Calculated properties

## Zr₂TiGeO₈ (C2/m, No. 12)
hybrid DFT (HSE06) results
lattice parameter along the a axis: 9.339 Å
b-axis lattice constant: 6.195 Å
c: 4.675 Å

## KNaTl₂O₂ (Cm, No. 8), Zn_{Tl} center (site 1 of 2), 1 in every 12 substituted
RS-DDH results
calculated largest energy gap near the Fermi level: 1.514 eV
net μ_spin per cell: 1 Bohr magnetons
max. atomic spin moment ms: 0.021 Bohr magnetons

## ilmenite SnTiO₃, 2D slab, 2-layer slab
rVV10+U results
valence band maximum below the vacuum level: 4.82 eV

## LiCu2SbSe4 (I-42m), Sn substituting for Sb, 1 in 4
hybrid DFT (HSE06) results
energy of substitution: -0.23 eV

## YLuO3 (R3c), neutral Lu vacancy, 30-atom cell
DD-r2SCANH results
calculated occupied-unoccupied gap: 2.965 eV
net μ_spin per cell: 3 Bohr magnetons
max. atomic spin moment ms: 0.861 Bohr magnetons

## WSnS₄, Cr_{Sn} center in a sheet, 1 in every 6 substituted
DFT (r2SCAN) results
remark: doubtful
N(E) within ~0.4 eV of EF: 0.276 states/eV per atom

## Hg2Mg7ZnSe2Te8 (Cm)
DFT (r2SCAN) results
remark: doubtful: it includes the strain energy of another functional's geometry
enthalpy of mixing ΔH_mix from the R3m end members HgZn₄SeTe₄ and HgMg₄SeTe₄: 1.065 meV atom⁻¹

## Y₃Au₄Ga₂ (C2/m, No. 12), (010) slab, 6.8 Å thick
DFT (PBEsol) results
surface energy per unit area: 1.46 J/m2

## NaLiAl₂Se₄ (I4̄, No. 82)
hybrid DFT (HSE06) results
calculated E_gap: 3.92 eV

## Li₂LaBiSe₄ (P2/m, No. 10), V_{La} (q = 0) center, simulation box of 32 atoms
MS-PBEl results
remark: doubtful: the moment doesn't fit the electron count, so bands are partly filled on this k-mesh
net μ_spin per cell: 1.163 Bohr magnetons
max. atomic spin moment ms: 0.154 Bohr magnetons

## Pd₄Cu₃In₂ (C2/m, No. 12), (100) slab, 8.0 Å thick
hybrid DFT (HSE06) results
N(E) within ~0.2 eV of EF: 0.351 states/eV per atom

## Pt₈Al (I4/mmm, No. 139), (100) slab, 12.4 Å thick
SG4 results
WF: 5.08 eV

## Rb₂AgCl₇ (C2/m, No. 12)
DFT (LDA) results
electron effective mass m*: 1.60 mₑ

## SrVSbO6 (Cm)
hybrid DFT (HSE06) results
calculated E_gap: 3.31 eV

## GaAlSe₃, Sn_{Ga} center in a sheet, 1 in every 6 substituted
DFT (PBEsol) results
electron affinity: 5.36 eV

## Si4GeCSn2 (Pm)
MS-B86bl results
N(E) within ~0.4 eV of EF: 0.126 states/eV per atom

## Al, (0001) film, about 14 Å thick
DFT (PBEsol) results
calculated E_gap: 0.00 eV

## SrS2 (C2/c), P substituting for S, 1 in 16
r2SCAN+rVV10 results
net μ_spin per cell: 1 Bohr magnetons
max. atomic spin moment ms: 0.294 Bohr magnetons

## Sc4STe5 (P-1), Se substituting for Te (site 1 of 3), 1 in 15
r2SCAN+SOC results
remark: doubtful: it includes the strain energy of another functional's geometry
energy of substitution: -0.75 eV

## In₃BiTe₄ (I4/mmm, No. 139), (100) slab, 6.2 Å thick
DFT (LDA) results
remark: doubtful
WF: 4.56 eV

## Co₄Pd₂Ni (R3m, No. 160)
MACE-MPA-0 (machine-learned potential) results
elastic stiffness c44: 69.63 GPa
Hill-averaged Poisson ratio: 0.309
longitudinal sound velocity vl (polycrystalline): 5.526 km s⁻¹
speed of sound (shear waves, polycrystal): 2.903 km s⁻¹
elastic Debye temperature θD: 417.5 K

## In₂VO₅ (Cmcm, No. 63), (001) slab, 5.1 Å thick
DFT (PBEsol) results
surface energy per unit area: 1.06 J/m2

## BaAuSn3 (I4mm), (100) surface, 7.5 Å film
HSE12+SOC results
WF: 3.79 eV

## ScSbO₄ (I4₁md, No. 109), V_{Sc} (q = 0) center, simulation box of 24 atoms
DFT (PBEsol) results
net μ_spin per cell: 2.977 Bohr magnetons
max. atomic spin moment ms: 0.657 Bohr magnetons

## Rh2Ni5Al7 (P2/m)
DFT (r2SCAN) results
N(E) within ~0.4 eV of EF: 0.425 states/eV per atom

## stannite Cu₂ZnGeTe₄, Co_{Ge} center, 1 in every 4 substituted
DFT (PBEsol) results
remark: doubtful: the moment doesn't fit the electron count, so bands are partly filled on this k-mesh
net μ_spin per cell: 2.108 Bohr magnetons
max. atomic spin moment ms: 1.461 Bohr magnetons

## Zn4NiP7 (P1), far pair
DFT (PBEsol) results
remark: doubtful: the reference from which the result counts may be unsound
binding energy Eb of the defect pair (negative for attraction): -1.309 eV

## La₅AgIn₄ (P4/mmm, No. 123), (101) slab, 10.9 Å thick
hybrid DFT (HSE06) results
WF: 3.59 eV

## Mg₃Lu₂ScN₃O₃ (C2/m, No. 12)
SevenNet-l3i5 (machine-learned potential) results
K0: 164 GPa

## ScRh₆Ga₅ (Cmmm, No. 65), (010) slab, 19.2 Å thick
hybrid DFT (HSE06) results
N(E) within ~0.2 eV of EF: 0.236 states/eV per atom

## Zr₃PtRhPdAlIn₂ (Pm, No. 6)
DFT (PBEsol) results
speed of sound (shear waves, polycrystal): 2.697 km s⁻¹
elastic Debye temperature θD: 340.5 K

## LaAg3Sb2 (P-3m1), (10-10) surface, 4.0 Å film
HISS results
calculated E_gap: 0.00 eV